Calculated properties

1. first activated complex in the rupture of the In-As bond of the InAs model cluster In(OH)2(H2O)-AsH2 by H2O in aqueous medium, 4 further explicit waters, in pure water, hydrolysis; at this point: H transfer: ωB97M-V/SMD//B3LYP-D4 WBI of the In–As bond to the leaving group 0.73, IAO charge on the central In atom 1.42 e, IAO charge on the leaving As 0.09 e